First-principles data

DFT (r2SCAN) gives the (101) lanthanum aluminum germanide surface (No. 109) (top layer La, then Ge) a WF of 2.44 eV.
r2SCAN+rVV10 gives the (010) surface of SrLa3Te4 (Cmmm) (ending in SrLaTe2 over La2Te2) a WF of 2.51 eV.
DFT (r2SCAN) predicts that the (001) VIrO5 surface (No. 15) (top layer half a layer of O, then O and VO) has a WF of 8.18 eV.
DFT (r2SCAN) gives the (10-11) NbCaO3 surface (No. 161) (top layer half a layer of O, then Nb, O and Ca) a WF of 3.61 eV.
DFT (r2SCAN) predicts that the (101) GaPdSc surface (No. 62) (top layer Pd, then Sc2Ga) has a WF of 3.73 eV.
DFT (r2SCAN) gives the (001) OsTm3 surface (No. 62) (top layer 2 Tm, then Tm) a WF of 2.95 eV.
DFT (r2SCAN) predicts that the (101) Pd2SrGe2 surface (No. 139) (top layer Pd, then Ge) has a WF of 4.81 eV.
DFT (r2SCAN) gives the (111) Ti8ON7 surface (No. 225) (top layer half a layer of Ti, then ON3) a WF of 3.85 eV.